{"formula": "interstitial O in amorphous InGaZnO4 (cooled at 3 K/ps)", "case": "at a site where it rests at charge 0 as a peroxide ion, with O bonded to Ga at 1.89 Å, Zn at 2.01 Å, Ga at 2.27 Å, and O bonded to Ga at 1.96 Å, Zn at 2.26 Å", "xc": "DFT (r2SCAN)", "remark": "a learned potential made the glass; not checked against measurements, and a related check on crystals missed; one site in one model", "(-2/0) transition level above the valence band [eV]": 0.69}